Computed values

HISS run on Al on Si's site with added H near the interface of nitrided SiO2 on the polar faces of 4H-SiC, 4H-SiC (0001) Si-face/SiO2 after nitridation, interface 1, 0.5 Å into the 4H-SiC (remark: one site in one model; a metastable level in HSE06; the same calculation in HSE06 missed its lab check) finished: ε(-1/-2) − E_VBM, 4H-SiC = 2.31 eV